Calculated properties

Crystal, System, Method, Remark, Result
"Ni2/MoS2 monolayer, freestanding, with 1 in 16 top S atoms vacant", "lowest-energy isomer identified, without surface reaction", PBEsol, the same calculation in r2SCAN+rVV10 missed its lab check; a cluster changed between flat and heaped in this method, ΔE per atom relative to bulk metal 0.98 eV; binding energy per atom relative to free atoms (positive = bound) 4.48 eV
Ta 5-mer on Si(111) with a complete CH3 termination of one CH3 on every top Si atom, "lowest-energy isomer identified, without surface reaction", PBEsol, the same calculation in r2SCAN+rVV10 missed its lab check; rests on an intact structure that is metastable against reacting with the surface, ΔE per atom relative to bulk metal 3.50 eV; binding energy per atom relative to free atoms (positive = bound) 5.43 eV; fragmentation energy into adsorbed clusters of 3 and 2 atoms 6.38 eV
adsorbed molybdenum cluster of 6 atoms on clean monoclinic HfO2(-111), "lowest-energy isomer identified, without surface reaction", PBEsol, the same calculation in r2SCAN+rVV10 missed its lab check, ΔE per atom relative to bulk metal 2.26 eV; binding energy per atom relative to free atoms (positive = bound) 4.86 eV; fragmentation energy into adsorbed clusters of 4 and 2 atoms 3.58 eV; fragmentation energy into adsorbed clusters of 3 and 3 atoms 4.00 eV